First-principles data

| compound | symmetry | system | functional | remark | electron affinity χ [eV] | experimental value |
|---|---|---|---|---|---|---|
| Al$_{2}$GeO$_{5}$ (101) | Pnnm | O-terminated, with O and AlGe beneath, from the bulk band edges | HSE06 | - | 3.2 | - |
| RhSr$_{4}$O$_{6}$ (02$\bar{2}$1) | R$\bar{3}$c | O-terminated, with Sr$_{2}$O (out of Sr$_{2}$O$_{2}$) and O beneath, from the bulk band edges | HSE06 | - | 2.4 | - |
| AuGaO2 | R-3m | (11-20) surface, ending in AuGaO2 over AuGaO2, from the bulk band edges | HSE06 | - | 4.1 | - |
| Y2Ru2O7 | Fd-3m | (311) surface, ending in Y (out of Y3Ru) over 1.5 O (out of 2 O), O, 2 O and YRu3O2, from the bulk band edges | r2SCAN | - | 3.4 | - |
| scandium(III) telluride (10$\bar{1}$) | C2/m | Sc$_{2}$Te$_{3}$-terminated, with Sc$_{2}$Te$_{3}$ beneath, from the bulk band edges | r²SCAN+rVV10 | - | 4.7 | - |
| cubic potassium hexafluorosilicate (110) | Fm$\bar{3}$m | terminated by 2 F, with K$_{2}$SiF$_{2}$ beneath, from the bulk band edges | HSE06 | - | 0.3 | - |
| tetragonal strontium titanate (001) | I4/mcm | SrO-terminated, with TiO$_{2}$ beneath, from the bulk band edges | HSE06 | - | 1.1 | SrTiO3 (Pm-3m): electron affinity = 3.9 eV |
| NiMg$_{7}$O$_{8}$ (001) | P4/mmm | MgNiO$_{2}$-terminated, with Mg$_{2}$O$_{2}$ beneath, from the bulk band edges | HSE06 | - | 0.7 | - |
| wurtzite-derived Zn$_{2}$PN$_{3}$ (100) | - | Zn-terminated, with N beneath, from the bulk band edges | r2SCAN | - | 2.3 | - |
| GeSbTe$_{3}$ (10$\bar{1}$4) | R$\bar{3}$ | Te-terminated, with Te, Sb and Ge beneath, from the bulk band edges | HSE06 | - | 4.4 | - |
| BeCdGe2As4 | I-4 | (001) surface, ending in half a plane of CdGe over 2 As, from the bulk band edges | HSE06 | - | 3.5 | - |
| Co$_{2}$K$_{3}$F$_{7}$ (311) | C2 | KF-terminated, with Co and 2 F beneath, from the bulk band edges | r²SCAN+U | - | 1.9 | - |
| MnRb$_{3}$H$_{5}$ (110) | I4/mcm | Rb$_{2}$H$_{2}$-terminated, with Rb beneath, from the bulk band edges | r2SCAN | - | 1.2 | - |
| C$_{8}$H$_{8}$Br$_{2}$CoN$_{2}$S$_{2}$ (11$\bar{1}$) | C2/c | H-terminated, with H and C beneath, from the bulk band edges | HSE06 | - | 3.8 | - |
| CaNiSi2O6 | C2/c | (110) surface, ending in O over Ni, from the bulk band edges | HSE06 | - | 2.1 | - |
| tilasite (CaMgAsO$_{4}$F) | - | (11$\bar{1}$) surface, Ca-terminated, with O beneath, from the bulk band edges | r2SCAN | - | 1.3 | - |
| LiIO3 | Pna21 | (110) surface, ending in O over I and O, from the bulk band edges | HSE06 | - | 1.4 | - |
| Ba2CuF6 | Cmce | (311) surface, ending in F over 2 F, from the bulk band edges | r2SCAN | - | 4.3 | - |
| magnesium orthosilicate (0001) | P$\bar{3}$m1 | terminated by half a plane of Mg, with O beneath, from the bulk band edges | r2SCAN | - | -1.1 | - |
| thortveitite (Sc2Si2O7) | C2/m | (010) surface, ending in Sc over 2 O, from the bulk band edges | HSE06 | - | 0.9 | - |
| Be2Ge2As3P | C2 | (110) surface, ending in half a plane of As over Be, from the bulk band edges | r2SCAN | - | 3.9 | - |
| AlGaSb$_{2}$ (100) | P$\bar{4}$m2 | GaSb-terminated, with AlSb beneath, from the bulk band edges | HSE06 | - | 3.9 | - |
| C14H8AgN5 | C2/c | (13-1) slab, NH-terminated, with H, H, NH and 2 H beneath, from the bulk band edges | r²SCAN+rVV10 | - | 3.8 | - |
| Tm$_{2}$SrO$_{4}$ (100) | Pnma | terminated by half a plane of Sr, with O, O, Tm$_{2}$O, O, O, Tm$_{2}$O, O, O, 2 Sr and O beneath, from the bulk band edges | HSE06 | 4f levels left out | -0.6 | - |
| Sn$_{3}$Mn$_{2}$O$_{8}$ (110) | C2/m | O-terminated, with O and Mn beneath, from the bulk band edges | HSE06 | - | 4.7 | - |
| Ga$_{2}$ZnSiAs$_{4}$ (001) | I$\bar{4}$2m | terminated by half a plane of Ga, with 2 As beneath, from the bulk band edges | HSE06 | - | 3.3 | - |
| magnesium cyanamide (10$\bar{1}$4) | R$\bar{3}$m | N-terminated, with MgC beneath, from the bulk band edges | HSE06 | - | 1.7 | - |
| Ir$_{2}$CaP$_{2}$ (10$\bar{1}$0) | P3$_{2}$21 | terminated by half a plane of P, with Ca beneath, from the bulk band edges | HSE06 | - | 3.0 | - |
| Ge2SeS | Pmc21 | (110) surface, ending in SeS over Ge, from the bulk band edges | HSE06 | - | 4.0 | - |
| SnBa$_{3}$P$_{3}$ (010) | P2$_{1}$/c | Sn-terminated, with P beneath, from the bulk band edges | r²SCAN+rVV10 | - | 2.6 | - |
| Sr3Sc2O6 | I4/mmm | (103) surface, ending in Sr over 2 O, from the bulk band edges | HSE06 | - | 0.1 | - |
| AsPO4 | Pnma | (100) surface, ending in O (out of PO) over P (out of PO) and 2 O, from the bulk band edges | HSE06 | - | 3.9 | - |